{"compound": "indium gallium oxide (amorphous, 2 In per 1 Ga)", "system": "O atom (bonded to 2 In and 1 Ga; 2.97 Å from the defect) at interstitial H (charge -1; as a hydroxyl; nearest metals In at 2.6 Å, In at 2.8 Å, In at 2.8 Å, In at 2.8 Å and Ga at 2.8 Å)", "method": "r2SCAN", "remark": "such values missed their lab check; a learned potential made the glass; metals trap two of the electrons, and in HSE06 such forms are almost never as stable as charge +1; includes a lasting rearrangement of the glass; the sign means little, as η is near 1", "nuclear quadrupole coupling constant C_Q of ¹⁷O [MHz]": 3.44, "quadrupolar asymmetry": 0.92}
{"compound": "amorphous In-Ga-Zn oxide (In:Ga:Zn = 1:2:1)", "system": "O atom (of a hydroxyl; neighbours Ga at 1.88 Å (which has 4 O), Ga at 2.04 Å (3 O); H at 0.972 Å; 0.97 Å from the defect) at interstitial H (charge -1; as a hydroxyl; nearest metals Ga at 2.4 Å, Ga at 2.5 Å, In at 3.1 Å, Ga at 3.3 Å and Ga at 3.3 Å)", "method": "r2SCAN ΔSCF", "remark": "a learned potential made the glass; metals trap two of the electrons, and in HSE06 such forms are almost never as stable as charge +1; includes a lasting rearrangement of the glass; without the cell's charged background, about 0.2 eV higher per unit of positive charge", "O 1s chemical shift in binding energy, referenced to the average of all O sites in the defect-free film [eV]": 1.87}
{"compound": "hydroxylated α-cristobalite SiO2(101) (single silanols, 4.9 OH/nm²)", "system": "band of the O-H stretch of OH bonded to Hf and Ta (one mode per cell) at the reacting site after the step Ta-O-H* + HfCl4 → Ta-O-HfCl3* + HCl (earlier: TaCl5 binds at O-H and loses Cl as HCl, then H2O replaces the grafted group's Cl with OH, releasing HCl (four times)), 1.6 nm² per periodic cell", "method": "r2SCAN+rVV10", "remark": "such values missed their lab check in r2SCAN+rVV10; the product may have lower forms", "ν̃_harm [1/cm]": 3810, "0→1 transition wavenumber (Morse oscillator estimate) [1/cm]": 3623, "harmonic frequency with H replaced by D [1/cm]": 2774}
{"compound": "polar orthorhombic (Pca21) ZrO2 with Sr on 3.12% of the cation sites, compensating vacancies on 1.56% of the O sites and uncompensated vacancies on 3.12% of the O sites", "system": "stress-free, one quasi-random Zr31SrO61 cell, single domain, axis 1 the long one and 3 along the polarization as counted from fluorite", "method": "HSE06", "remark": "not checked against measurements", "piezoelectric strain constant d33 [pm/V]": -2.3, "piezoelectric strain constant d31 [pm/V]": -2.6, "piezoelectric strain constant d32 [pm/V]": -2.5, "piezoelectric strain constant d15 [pm/V]": -3.3, "piezoelectric strain constant d24 [pm/V]": 7.2, "substrate-clamped piezoelectric response d33,f along c [pm/V]": -3.88}
{"compound": "a-In–Ga–Zn–O with cation ratio In:Ga:Zn = 1:3:2", "system": "O atom (bonded to 1 In, 1 Ga and 2 Zn; 3.66 Å from the defect) at an O vacancy holding one H (charge +1; as H on metal; the missing O was bonded to 1 Ga and 3 Zn; nearest metals Zn at 1.9 Å, Zn at 1.9 Å, Ga at 2.4 Å, Zn at 3.0 Å and Ga at 3.4 Å)", "method": "r2SCAN", "remark": "not checked against measurements; a learned potential made the glass; without the cell's charged background, about 0.2 eV higher per unit of positive charge; with the core hole its sign may differ", "O 1s binding energy shift in the initial-state approximation, relative to the O mean in the pristine film [eV]": 0.18, "initial-state contribution to the O 1s binding energy shift, referenced to the same atom with no defect present [eV]": 0.14}
{"compound": "OH/η2-CuAl(001) (Al/Cu-terminated, b < c < a setting)", "system": "slab cell with a surface area of 1.23 nm²", "method": "r2SCAN+rVV10//rev-vdW-DF2", "remark": "not checked against measurements; the surface itself rearranges", "ΔEf per adsorbate at 4.1 nm^-2 vs. H2O(g) and H2(g), mean [eV]": -1.57, "ΔEf per adsorbate at 6.5 nm^-2 vs. H2O(g) and H2(g), mean [eV]": -1.55}
{"compound": "Au", "space_group": "Fm-3m", "system": "Co substituting for Au at the unstable stacking fault for 1/6[11-2] slip on (111)", "method": "r2SCAN", "Bader charge on Co at the site closest to the fault plane [e]": 0.65, "nearest-neighbour distance of Co at the site closest to the fault plane [Å]": 2.761, "cobalt Bader net charge away from the fault (bulk-like site) [e]": 0.65, "nearest-neighbor distance of Co far from the fault [Å]": 2.862, "relaxation volume far from the fault [Å³]": -4.2}
{"compound": "Si(CH3)3 adsorbed on Al/Cu-terminated θ-CuAl2(101)", "method": "optB88-vdW//rev-vdW-DF2", "remark": "the same calculation in rev-vdW-DF2 missed its lab check", "formation energy relative to CH4(g), SiH4(g) and H2(g) [eV]": 0.23}
{"compound": "gaseous AsH(tBu)", "system": "name: (tert-butyl)hydridoarsenic", "method": "binary-encounter-Bethe (BEB) theory on G0W0 levels//ωB97X-D3(BJ)", "remark": "not checked against measurements", "Maxwellian electron-impact ionization rate coefficient at Te = 2 eV [m³/s]": 5.9e-16, "Maxwellian electron-impact ionization rate coefficient at Te = 3 eV [m³/s]": 4.2e-15, "Maxwellian electron-impact ionization rate coefficient at Te = 5 eV [m³/s]": 2.5e-14, "Maxwellian electron-impact ionization rate coefficient at Te = 10 eV [m³/s]": 1.2e-13}
{"compound": "reaction SiH2Cl2* → SiH2Cl* + Cl* on Si-terminated PtSi(011) (axes b < a < c) precovered with 3.8 CH2CHCH2 per nm²", "system": "slab cell with a surface area of 1.58 nm²", "method": "rev-vdW-DF2", "remark": "not checked against measurements", "reaction energy for separately adsorbed reactants and products [eV]": -0.71}
{"compound": "bare tetragonal SrTiO3(001), TiO2-ended", "system": "ordered monolayer of the alcohol C10H5F17O (R-OH → RO* + H*, R = 1H,1H,2H,2H-perfluorodecyl, H* on a surface anion), 3.3 molecules/nm², 1 per cell", "method": "BEEF-vdW on rev-vdW-DF2 geometries", "remark": "not checked against measurements", "average reaction energy per adsorbate (uncoated surface and gas as reference, negative = favourable) [eV]": -1.91}
{"compound": "zinc blende GaAs", "space_group": "F-43m", "system": "Va_{Ga}-B_{Ga} pair, charge -2, spin 1/2, about Cs symmetry, nucleus: As with 3 Ga at 2.42 to 2.45 Å, 3.78 Å from the atom with the most spin, mean of 2 alike", "method": "DD-PBE0 on HSE06 geometries", "eQV_zz/h at the ⁷⁵As nucleus [MHz]": -45.1, "integrated spin magnetization in the atom's Voronoi volume [electrons]": 0.045}
{"compound": "reaction H2* → 2 H* on Si-terminated TaSi2(10-12) precovered with 15.7 H per nm²", "system": "slab cell with a surface area of 1.53 nm²", "method": "RPBE//rev-vdW-DF2", "remark": "the surface itself rearranges; the layer rearranges into a lower form than its reference; the layer has a lower arrangement that the search missed; counts from the reactant's rearranged layer; the search may have missed a lower arrangement of the layer; DFT didn't follow the whole path", "activation energy from the adsorbed reactant [eV]": 1.16}
{"compound": "gaseous WCp(CO)2", "system": "name: dicarbonyl(cyclopentadienyl)tungsten", "method": "binary-encounter-Bethe (BEB) theory on G0W0 levels//ωB97X-D3(BJ)", "remark": "not checked against measurements; a ground state's spin is unsure", "Maxwellian electron-impact ionization rate coefficient at Te = 2 eV [m³/s]": 1.5e-15, "Maxwellian electron-impact ionization rate coefficient at Te = 3 eV [m³/s]": 8.3e-15, "Maxwellian electron-impact ionization rate coefficient at Te = 5 eV [m³/s]": 4.1e-14, "Maxwellian electron-impact ionization rate coefficient at Te = 10 eV [m³/s]": 1.8e-13}
{"compound": "intermediate of the gas-phase oxygen transfer Ir(CH2CHCH2)(CO)3 + N2O → IrO(CH2CHCH2)(CO)3 + N2", "system": "singlet, in which the incoming O or N is bound to a CO's carbon", "method": "PW6B95-D3(BJ)//ωB97X-D3(BJ)", "remark": "not checked against measurements", "relative enthalpy ΔH at 298 K (isolated reactants taken as zero) [kJ mol⁻¹]": -212.3}
{"compound": "SiH3N(CH3)2* → N(CH3)2* + SiH3* on the Ni/Si-terminated NiSi(010) surface (b < a < c)", "method": "r2SCAN+rVV10//rev-vdW-DF2", "remark": "the same calculation in rev-vdW-DF2 missed its lab check", "activation energy from the adsorbed reactant [eV]": 0.47, "transition-state energy relative to the gas-phase reactant [eV]": -1.58}
{"compound": "P42/nmc tetragonal Hf0.5Zr0.5O2:N (3.12% of anion sites) with charge-compensating V_O (1.56% of O sites)", "system": "in-plane cell vectors of the polar phase's (111) plane scaled by -2% biaxial strain, own orientation of lowest energy, one special quasi-random Hf16Zr16O61N2 cell", "method": "LDA", "remark": "not checked against measurements", "calculated bandgap (counting any defect levels) [eV]": 3.69}
{"compound": "polar orthorhombic (Pca21) Hf0.5Zr0.5O2 with Er on 6.25% of the cation sites and compensating vacancies on 1.56% of the O sites", "system": "clamped to the polar phase's (111) plane at +2% biaxial strain, in its own lowest orientation, one quasi-random Hf15Zr15Er2O63 cell", "method": "HSE06 on r2SCAN+rVV10 geometries", "remark": "not checked against measurements", "ΔE relative to the polar Pca2_1 film [meV per formula unit]": 0.0}
{"compound": "4H-SiC(000-1) with each top C singly capped by H, 12.2 H per nm² of which are replaced by I", "system": "0.98 nm² slab cell", "method": "r2SCAN+rVV10", "remark": "a rebuilt layer, which a real surface needn't reach; on the hexagonally stacked one of this polytype's two terraces; this method missed its lab check on level shifts", "valence band maximum of the slab's upper half relative to vacuum [eV]": -5.25, "E_LUMO − E_vac for the upper half of the slab [eV]": -3.94}
{"compound": "isolated Bi adatom on single-layer WS2", "method": "r2SCAN+rVV10", "remark": "this method missed its lab check on barriers", "activation energy for adatom hopping along the easiest direction [eV]": 0.015}
{"compound": "Ir", "space_group": "Fm-3m", "system": "step along [1-12] on the (110) surface, unreconstructed, one layer high, from the vicinal (13 11 -1) surface with terraces 13.3 Å wide, for the Ir atom with 8 neighbours within 3.25 Å", "method": "PBEsol", "z − z_bulk (z along the outward normal of the vicinal surface) [Å]": -0.09, "mean bond strain with respect to the bulk crystal [%]": -1.7, "occupied d-band center relative to the Fermi level [eV]": -3.12}
{"compound": "hafnon (HfSiO4)", "system": "point defect Sc_{Hf}, charge +1, spin 1, about C1 symmetry, nucleus: O with 1 Si at 1.60 Å, 1 Hf at 2.19 Å and 1 Sc at 2.29 Å, 2.73 Å from the atom with the most spin", "method": "DD-PBE0 on HSE06 geometries", "remark": "a lower, rearranged state exists; the sign means little, as η is near 1", "quadrupolar coupling constant χ of oxygen-17 [MHz]": 3.06}
{"compound": "Co", "space_group": "Fm-3m", "system": "freestanding [100]-oriented nanowire, 1 nm in diameter,, temperature 300 K, axial current flow, 26 atoms in the 1D unit cell", "method": "RPBE on rescaled PBEsol geometries", "remark": "not checked against measurements; a lower magnetic state may have been missed", "conductance in the ballistic limit [G₀]": 11.7, "ballistic conductance per unit cross-sectional area [×10¹⁵ S/m²]": 1.10, "conductance per unit cross section relative to bulk in the ballistic limit": 0.670, "relative conductivity σ/σ_bulk (constant-τ approximation, same τ for both)": 0.692, "relative contribution of the majority spin channel to the total ballistic conductance [%]": 45}
{"compound": "HfZrO4 (hafnium zirconium oxide)", "space_group": "Pc", "system": "point defect W_{Hf}, polar orthorhombic phase, Hf and Zr in alternate (001) planes, charge 0, spin 1, about C1 symmetry, nucleus: Zr with 7 O at 2.04 to 2.26 Å, 3.44 Å from the atom with the most spin", "method": "PBEsol on HSE06 geometries", "integrated spin magnetization in the atom's Voronoi volume [electrons]": 0.010}
{"compound": "fourth intermediate in the aqueous cleavage of the Si-Si bond of SiF3-Si(SiH3)(GeH3)2 (a cluster model of SiGe) by HF2⁻", "system": "3 further explicit waters, etchant at 1 mol/L, associative path; at this point: with the bond broken and a new group on the center", "method": "ωB97M-V/SMD//B3LYP-D4", "net atomic charge of the silicon centre from intrinsic atomic orbitals [e]": 2.01, "IAO-derived partial atomic charge on the Si being displaced [e]": -0.42, "bond order (Wiberg) of the new Si–O linkage": 0.40}
{"compound": "clean Al(111)", "system": "ordered monolayer of the carboxylic acid C12H24O2 (R-COOH → RCOO* + ½ H2, R = undecyl), 3.63 molecules/nm², 1 per cell", "method": "r2SCAN+rVV10 on rev-vdW-DF2 geometries", "remark": "not checked against measurements", "work function Φ of the uncoated substrate [eV]": 4.17}
{"compound": "zinc-blende InP", "space_group": "F-43m", "system": "C on P's site next to P on In's site, charge -1, C3v symmetry, local vibrational mode: the 5th highest of 6, in a phonon gap", "method": "r2SCAN", "remark": "its lab check passed, but had no case like this", "ν_harm [1/cm]": 215, "harmonic frequency with ¹³C substituted for ¹²C at the defect C atom [1/cm]": 214}
{"compound": "reaction Co(iPr-dad)2* → Co(iPr-dad)* + iPr-dad* on Co/Si-terminated CoSi(100) precovered with 0.6 iPr-dad per nm²", "system": "1.56 nm² cell, iPr-dad: 1,4-diisopropyl-1,4-diazabutadiene", "method": "harmonic transition-state theory on RPBE//rev-vdW-DF2", "remark": "close to its periodic image, so may depend on the cell's size; a lower path may have been missed; any barrier to entering the layer is left out; only an estimate, as no saddle converged; may be too fast, as any rise to the separated fragments isn't counted", "log10 γ (reaction probability per gas-phase collision with the surface, no blocking by the layer, 300 °C)": -45.4}
{"compound": "Zn2SnO4", "space_group": "P4122", "system": "As on O's site, on the 8d site with 3 Zn + 1 Sn neighbours at a mean 2.04 Å", "method": "r2SCAN with HSE06 band edges", "remark": "a lower state may be missing; this method missed its lab check on levels", "zero-phonon energy for hole capture at a centre of charge -1 [eV]": 2.98, "dFC (hole capture, initial charge state -1) [eV]": 0.65, "mean energy of the phonons coupled to hole capture by a centre of charge -1 [meV]": 52, "Huang–Rhys factor (lower bound) for hole capture in the -1 charge state": 12.4, "classical barrier for nonradiative hole capture in charge state -1 [eV]": 2.09, "free-to-bound emission linewidth at 300 K (hole capture in charge state -1) [eV]": 0.50}
{"compound": "zircon (ZrSiO4)", "system": "point defect Pd_{Si}", "method": "HSE06", "remark": "less sure for a partly filled d or f shell; the host's gap may be too narrow", "(−2/−3) CTL above the VBM [eV]": 4.83, "(−2/−3) CTL below the CBM [eV]": 1.62, "(−3/−4) CTL above the VBM [eV]": 5.71, "(−3/−4) CTL below the CBM [eV]": 0.74}
{"compound": "Si(100)-2×1 fully covered by Cl-Si-Si-Cl dimers", "system": "one impact of a neutral 50 eV Ar atom, incident at 30° from the normal, on a line that passes 1.19 Å from Cl 1.9 Å above the top and 1.03 Å from Si 1.2 Å below the top, slab at 0 K", "method": "RPBE on r2SCAN geometries", "remark": "not checked against measurements; one trajectory, not a mean", "total-energy difference, final state (relaxed slab, departed species at rest) minus initial state (undisturbed slab, free projectile) [eV]": 7.23}
{"compound": "gas-phase dissociation HfCl2(OMe)2 → HfCl2(OMe) + OCH3", "method": "CCSD(T)//ωB97X-D3(BJ)", "remark": "not checked against measurements", "bond dissociation energy at 0 K [eV]": 5.34}